Simulation summary

La₆NiSn₂ (space group Fm3̄m); r²SCAN; electronic DOS in a window of about ±0.2 eV centered on the Fermi energy 0.899 states/eV per atom
VNi2Si3 (space group R3m), neutral Ni vacancy (next to 5 Si and 3 V), 24-atom cell; HISS; electronic DOS in a window of about ±0.4 eV centered on the Fermi energy 0.238 states/eV per atom
Ba₄C₂CuNaO₁₀ (space group I4̄2m), neutral oxygen vacancy defect (site 1 of 3), 36-atom cell, from the pure elements; GGA-PBEsol; E_form 4.86 eV
AlCrF₆ (space group P3̄1c), substitutional zinc impurity at the aluminum site, 1 in 6; r²SCAN; substitutional energy 6.66 eV